crystal  case  theory  remark  passivation reaction energy (negative if exothermic) exchanging atoms with orthorhombic S8 and N2 molecules (Fermi level at mid-gap of Si) [eV]
substitutional S at the N dangling-bond site (two Si back-bonds) close to the interface of Si3N4 and Si(001)  0.4 Å into the amorphous Si3N4 from interface 1  hybrid DFT (HSE06)  one site in one model; the defect moves or rebonds away from this site; its depth differs with its charge; not checked against measurements  0.62